1. β-Si3N4(0001) carrying 6.0 nm⁻² F and 6.0 nm⁻² NH, recoil ejection of NH from the surface, kick 25° from the outward normal at a random open azimuth to the group NH as a whole, which has 2 N-Si bonds to the surface and whose N lies 1.32 Å below the highest atom, 1.50 nm² cell at 0 K, one trajectory after a recoil of 11.47 eV: r2SCAN molecular dynamics spin magnetic moment within the atom-centered spheres of the NH at 5.43 fs into the trajectory 0.00 μ_B, spin magnetic moment within the atom-centered spheres of the NH at 11.43 fs into the trajectory 0.41 μ_B, spin magnetic moment within the atom-centered spheres of the NH at 20.79 fs into the trajectory 0.09 μ_B, spin magnetic moment within the atom-centered spheres of the NH at 32.24 fs into the trajectory 1.18 μ_B, spin magnetic moment within the atom-centered spheres of the NH at 42.5 fs into the trajectory 1.25 μ_B, spin magnetic moment within the atom-centered spheres of the NH at 53.44 fs into the trajectory 1.26 μ_B